First-principles data

AM05 run on tetragonal Al4GaP2As3 (space group I-4m2) finished: mean atomic volume = 21.9 Å³/atom
HSE06 run on rhombohedral CuNi2PdSc4 (space group R-3m), +1% biaxial strain parallel to (10-10) finished: DOS within ~0.2 eV of EF = 0.472 states/eV per atom, E(ε) − E(0) = 1.825 meV atom⁻¹, mean in-plane stress (negative in compression) = 1.687 GPa
r2SCAN run on tetragonal IrCrTa2 (space group P4/mmm), -1.2% biaxial strain parallel to (001) finished: mean atomic volume = 15.2 Å³/atom
rVV10 run on TaWSe2Te2 (space group P3m1), +0.5% biaxial strain in the (0001) plane finished: mean atomic volume = 25.0 Å³/atom
r2SCAN run on β-BeO (remark: without LO-TO splitting) finished: highest optical phonon frequency at Γ = 996 cm⁻¹; vs experiment: BeO (bromellite, P63mc): highest zone-centre phonon = 1097 cm⁻¹ (Raman)
r2SCAN run on monoclinic BiPb2SbSe5 (space group Cm), keeping the Sn2BiSbSe5 lattice finished: theoretical Eg^dir = 0.596 eV
r2SCAN run on orthorhombic Cd3Mg2S2Te3 (space group Imm2) finished: wavenumber of the lowest-lying optical phonon at the Brillouin zone centre (negative if imaginary) = 33.22 cm⁻¹
r²SCAN0 run on orthorhombic Cd3SSeTe (space group Imm2), keeping the Hg3SSeTe lattice finished: theoretical Eg^dir = 2.240 eV